Simulation summary

compound & space group & case & experiment & method & result \\
\hline
tetragonal Au₂InAl₃ & P4̄m2 & - & - & MS2 & DOS near E_F (about ±0.2 eV) 0.288 states/eV per atom \\
Sr2Li2SiGe & P4mm & - & - & r2SCAN & DOS near E_F (about ±0.2 eV) 0.605 states/eV per atom \\
orthorhombic AgSn₂Te₃ & Immm & - & - & PBEsol & DOS near E_F (about ±0.2 eV) 0.378 states/eV per atom; isotropic shear modulus μ (Hill approximation) 21.14 GPa; modulus of elasticity (Hill average) 56.32 GPa; Poisson's ratio (Hill) 0.332; polycrystalline longitudinal sound velocity 3.417 km s⁻¹; v_t (polycrystal) 1.713 km s⁻¹ \\
trigonal Zr₃S₅Te & P3m1 & uniaxial strain ∥ [112̄0]: +3% & - & BEEF-vdW & DOS near E_F (about ±0.2 eV) 0.234 states/eV per atom; strain energy E_s 6.695 meV per atom; uniaxial stress σ (positive in tension) 2.817 GPa \\
cubic Y₆AlGaN₂ & Fm3̄m & - & - & TM & DOS near E_F (about ±0.2 eV) 0.398 states/eV per atom \\
tetrataenite (NiFe) & - & uniaxial strain ∥ [100]: -1.5% & unstrained Fe0.5Ni0.5 (alloy, Fm-3m): ordered moment 2.6 μB (for Fe, neutron diffraction and magnetometry) & PBEsol & DOS near E_F (about ±0.2 eV) 0.632 states/eV per atom; spin polarisation in the vicinity of the Fermi level -25.75 %; maximum site-projected spin moment 2.553 Bohr magnetons; strain energy E_s 2.586 meV per atom; uniaxial stress σ (positive in tension) -4.692 GPa \\
tetragonal TiCu₃S₄ & I4̄2m & - & - & vdW-DF3-opt2 & DOS near E_F (about ±0.2 eV) 0.909 states/eV per atom \\
orthorhombic Ti₂NbAl₅ & Pmmm & - & - & r2SCAN & DOS near E_F (about ±0.2 eV) 0.386 states/eV per atom \\
cubic MgTaRu₂ & Fm3̄m & - & - & WC & DOS near E_F (about ±0.2 eV) 0.755 states/eV per atom; average Fermi velocity 4.071 10⁵ m/s \\
tetragonal Y₃Au₂Ag & P4/mmm & - & - & WC & DOS near E_F (about ±0.2 eV) 0.593 states/eV per atom \\
tetragonal SrCuO₂ & - & under +6.75% shear between [110] and [001] & - & PBEsol & DOS near E_F (about ±0.2 eV) 0.176 states/eV per atom; average Fermi velocity 6.814 10⁵ m/s; strain energy E_s 10.02 meV per atom; stress in shear 3.693 GPa \\
rhombohedral GaAl₃PSb₃ & R3m & - & - & LDA & DOS near E_F (about ±0.2 eV) 0.040 states/eV per atom \\